{"formula": "BaPtN", "sg": "P4₂/mmc", "xc": "WC", "average DOS within approximately ±0.4 eV of the Fermi level [states/eV per atom]": 0.299}
{"formula": "silver orthosilicate", "sg": "P4₂/n", "xc": "HSE", "calculated lowest direct band-gap energy E_dir [eV]": 2.276}
{"formula": "Ba₂AuP", "sg": "R3̄m", "case": "(112̄0) face, d_slab = 18.5 Å", "xc": "r2SCAN+D3(BJ)", "ionisation energy [eV]": 3.26}
{"formula": "MgAuSb", "sg": "F4̄3m", "case": "(110) face, d_slab = 6.8 Å", "xc": "v2-sregTM", "average DOS within approximately ±0.2 eV of the Fermi level [states/eV per atom]": 0.296}
{"formula": "AlB₅N₆", "sg": "C2", "case": "In dopant on a B site (In_B) (site 2 of 3), 1/20 substitution", "xc": "r²SCAN", "a [angstrom]": 8.497, "unit-cell edge length b [angstrom]": 3.825, "cell parameter along the c axis [angstrom]": 5.362, "average distance from the dopant site to its 4 nearest neighbors [angstrom]": 1.999, "ΔV/V (per-atom volumes) [%]": 4.848}
{"formula": "CsRhSe₂", "sg": "P3̄m1", "case": "(112̄0) face, d_slab = 9.7 Å", "xc": "vdW-DF2", "electron affinity [eV]": 3.24}
{"formula": "Sc2Pt7RhIn6", "sg": "Pm", "xc": "PBEsol+DMFT", "largest lasting magnetic moment of any d shell in the paramagnetic regime [μ_B]": 0.065, "maximum instantaneous local moment of a d shell [μ_B]": 1.137, "quasiparticle mass renormalization": 1.018}
{"formula": "NbMo₂Pt", "sg": "P4₂/mmc", "case": "neutral vacancy on the Nb sublattice (V_Nb), vs. pure elements, 32 atoms/cell", "xc": "optPBE-vdW", "remark": "doubtful: it includes the strain energy of another functional's geometry", "defect formation energy [eV]": 1.71}
{"formula": "γ-caesium lead triiodide", "sg": "Pnma", "xc": "HSE", "calculated E_gap [eV]": 3.25}
{"formula": "Mn5Si3-type Zr₅Si₃", "case": "Bi dopant on a Zr site (Bi_Zr) (8-fold site), 10% Bi substitution", "xc": "r²SCAN", "average DOS within approximately ±0.4 eV of the Fermi level [states/eV per atom]": 0.616}
{"formula": "Zr₃O", "sg": "P6₃22", "case": "Bi dopant on a Zr site (Bi_Zr), 1/18 substitution", "xc": "GGA-PBEsol", "average DOS within approximately ±0.4 eV of the Fermi level [states/eV per atom]": 0.697}
{"formula": "NbVO₅", "sg": "P4/nmm", "xc": "GGA-PBEsol", "remark": "doubtful", "mh* (harmonic average over directions) [m_e]": 2.031}
{"formula": "MgGa₃", "sg": "Pm3̄m", "case": "neutral Ga interstitial (Gaᵢ), supercell of 32 atoms", "xc": "SCAN", "remark": "doubtful", "average DOS within approximately ±0.4 eV of the Fermi level [states/eV per atom]": 0.349}
{"formula": "IrPdSi₂", "sg": "Pmc2₁", "xc": "BEEF-vdW", "remark": "doubtful: it includes the strain energy of another functional's geometry", "heat of formation [eV/atom]": -0.57}
{"formula": "SrV₂P₄O₁₄", "sg": "P1̄", "case": "As dopant on a P site (As_P) (site 1 of 2), 1/8 substitution", "xc": "GGA-PBEsol", "net spin magnetization integrated over the cell [μ_B]": 8, "highest spin magnetic moment among all atomic sites [μ_B]": 1.605}
{"formula": "IrCoGe₂", "sg": "P4/mmm", "case": "(110) face, d_slab = 8.2 Å", "xc": "DFT-LDA", "work function Φ [eV]": 4.93}
{"formula": "LaPtAuAl5", "sg": "Imm2", "xc": "vdW-DF-cx", "heat of formation [eV/atom]": -0.68}
{"formula": "La2Pd2In", "sg": "P4/mbm", "xc": "MN15-L", "average DOS within approximately ±0.4 eV of the Fermi level [states/eV per atom]": 0.682}
{"formula": "YRuAl11", "sg": "P-1", "xc": "r2SCAN+SOC", "average DOS within approximately ±0.4 eV of the Fermi level [states/eV per atom]": 0.386}
{"formula": "MgCd₃Hg₂Te₆", "sg": "P3m1", "case": "neutral vacancy on the Cd sublattice (V_Cd) (site 1 of 3), supercell of 36 atoms", "xc": "r²SCAN", "remark": "doubtful", "net spin magnetization integrated over the cell [μ_B]": 0.444, "highest spin magnetic moment among all atomic sites [μ_B]": 0.083}
{"formula": "Pd₉AgBi₂", "sg": "P4/mmm", "xc": "GGA-PBEsol", "average DOS within approximately ±0.4 eV of the Fermi level [states/eV per atom]": 0.648}
{"formula": "Ag₁₀Au₂AlSn₃", "sg": "Pmm2", "case": "closely spaced impurity pair", "xc": "WC", "remark": "doubtful: it includes the strain energy of another functional's geometry", "energy of the pair relative to the two isolated defects [eV]": 0.088}
{"formula": "ZnMn₃O₇", "sg": "R3̄", "case": "Ag dopant on a Zn site (Ag_Zn), 1/4 substitution", "xc": "GAM", "remark": "not the ground state", "net spin magnetization integrated over the cell [μ_B]": 35, "highest spin magnetic moment among all atomic sites [μ_B]": 3.077}
{"formula": "GaAlNP", "sg": "P3m1", "case": "(11-20) surface, 7.0 Å film", "xc": "r²SCAN", "electron affinity [eV]": 4.08}
{"formula": "MgAl2O4 spinel", "sg": "Fd-3m", "case": "Ge substituting for Al, 1 in 16", "xc": "r²SCAN", "net spin magnetization integrated over the cell [μ_B]": 1, "highest spin magnetic moment among all atomic sites [μ_B]": 0.292}
{"formula": "stannite Cu₂HgGeS₄", "case": "Bi dopant on a Cu site (Bi_Cu), 1/8 substitution", "xc": "GGA-PBEsol", "remark": "doubtful", "substitutional energy [eV]": 2.74}
{"formula": "BaTaRuAs₂", "sg": "I4̄m2", "case": "Sb dopant on an As site (Sb_As), 1/10 substitution", "xc": "PET-OMat-S (machine-learned potential)", "substitutional energy [eV]": 0.83}
{"formula": "Mg3ZrIr4", "sg": "P4/mmm", "xc": "HSE", "average DOS within approximately ±0.4 eV of the Fermi level [states/eV per atom]": 0.285}
{"formula": "LaIr₂B₂C", "sg": "I4/mmm", "case": "(100) face, d_slab = 7.7 Å", "xc": "r2SCAN+SOC", "surface formation energy [J m⁻²]": 2.12}
{"formula": "W4SnS10", "sg": "Cm", "case": "sheet, 1 layer", "xc": "PET-OMat-S+D3(BJ) (machine-learned potential)", "heat of formation [eV/atom]": -0.63}
{"formula": "Zn₃Mo₂O₉", "sg": "P2₁/m", "case": "vanadium dopant on a Mo site (site 1 of 2), 1/4 substitution", "xc": "DFT-LDA", "remark": "doubtful", "net spin magnetization integrated over the cell [μ_B]": 0.002, "highest spin magnetic moment among all atomic sites [μ_B]": 0.000}
{"formula": "beta-beryllium monoxide", "case": "Br dopant on an O site (Br_O), 1/32 substitution", "xc": "r²SCAN", "substitutional energy [eV]": 12.16}